First-principles data

At the GGA-PBEsol level, the (100) surface of orthorhombic Ag$_2$PdSn intermetallic in Pmmn (7.0 Å film) shows a density of states within about 0.2 eV of the Fermi level of 0.408 states/eV per atom. At the GGA-PBEsol level, the (110) surface of cubic Ni$_2$AgSn intermetallic in Fm-3m (8.6 Å film) shows a density of states within about 0.2 eV of the Fermi level of 0.632 states/eV per atom. At the DFT-LDA level, the (11-20) surface of rhombohedral titanium nickel silicide (TiNiSi$_4$) in R-3m (3.6 Å film) shows a density of states within about 0.2 eV of the Fermi level of 0.488 states/eV per atom. According to GGA-PBEsol, the (010) surface of orthorhombic vanadium hafnium tantalum carbide (V$_2$HfTa$_2$C$_5$) in Immm (8.8 Å film) has a density of states within about 0.2 eV of the Fermi level of 0.373 states/eV per atom.